When As on O's site in HfO2 in Pca21 (on the 4a site with 3 Hf + 1 O neighbours at a mean 2.21 Å) is calculated with r²SCAN, the unpaired electron count at charge +5 is 0.0, the unpaired electron count at charge +3 is 0.0, the unpaired electron count at charge +1 is 0.0, the unpaired electron count at charge 0 is 1, the unpaired electron count at charge -1 is 0.0 and the μ_As in the PAW sphere at defect charge state q = 0 is 0.36 μ_B.

When Y on Pb's site in tetragonal PbTiO3 in P4mm is calculated with r²SCAN, the unpaired electron count at charge +1 is 0.0 and the unpaired electron count at charge 0 is 1.

When the point defect Na_Al in YAG (Y₃Al₅O₁₂) in Ia3̄d, #230 (16a site, CN = 6 (O), d_avg = 1.92 Å) is calculated with r²SCAN (remark: a lower state may be missing), the unpaired electron count at charge -1 is 1 and the unpaired electron count at charge -2 is 0.0.

We ran r²SCAN on the point defect La_Zr in ordered Hf₀.₅Zr₀.₅O₂ in P2₁, #4 (ordered alloy) and found that its unpaired electron count at charge +1 is 0.0, its unpaired electron count at charge 0 is 1 and its unpaired electron count at charge -1 is 0.0.

When interstitial Ni in wurtzite BeO in P63mc is calculated with r²SCAN (remark: a lower state may be missing), the unpaired electron count at charge +3 is 1, the unpaired electron count at charge +2 is 2, the unpaired electron count at charge +1 is 1, the unpaired electron count at charge 0 is 0.0, the unpaired electron count at charge -1 is 1 and the unpaired electron count at charge -2 is 0.0.

We ran r²SCAN+rVV10 on the point defect P_Mo in 2H-MoS₂ and found that its unpaired electron count at charge 0 is 1, its unpaired electron count at charge -1 is 0.0 and its μ_P in the PAW sphere at defect charge state q = 0 is 0.01 μ_B.

We ran r²SCAN on the point defect Y_Sn in rutile SnO₂ in P4₂/mnm, #136 and found that its unpaired electron count at charge 0 is 1 and its unpaired electron count at charge -1 is 0.0.

When Ru on B's site in cubic BAs in F-43m is calculated with r²SCAN (remark: the spin is unsure), the unpaired electron count at charge +1 is 0.0, the unpaired electron count at charge 0 is 1, the unpaired electron count at charge -1 is 0.0 and the μ_Ru in the PAW sphere at defect charge state q = 0 is 0.46 μ_B.

We ran r²SCAN on the point defect Coᵢ in zinc-blende SiC (remark: a lower state may be missing) and found that its unpaired electron count at charge +3 is 0.0, its unpaired electron count at charge +2 is 1, its unpaired electron count at charge +1 is 2, its unpaired electron count at charge 0 is 1, its unpaired electron count at charge -1 is 0.0 and its μ_Co in the PAW sphere at defect charge state q = +2 is 0.83 μ_B.

When the point defect Ge_Al in ordered In₀.₁₂₅Al₀.₈₇₅N in Cm, #8 (ordered compound, not a random alloy, Wyckoff site 4b, 4 × N at d_avg = 1.89 Å) is calculated with r²SCAN, the unpaired electron count at charge +1 is 0.0 and the unpaired electron count at charge 0 is 1.

We ran r²SCAN on the point defect Co_Al in zinc-blende AlAs and found that its unpaired electron count at charge 0 is 2, its unpaired electron count at charge -1 is 3, its μ_Co in the PAW sphere at defect charge state q = 0 is 2.00 μ_B and its μ_Co in the PAW sphere at defect charge state q = -1 is 2.28 μ_B.

When the point defect Nᵢ in ordered Ge₀.₂₅Si₀.₇₅ in P4̄m2, #115 (ordered alloy) is calculated with r²SCAN (remark: the spin is unsure; a lower state may be missing), the unpaired electron count at charge +1 is 0.0, the unpaired electron count at charge 0 is 1, the unpaired electron count at charge -1 is 0.0 and the μ_N in the PAW sphere at defect charge state q = 0 is 0.02 μ_B.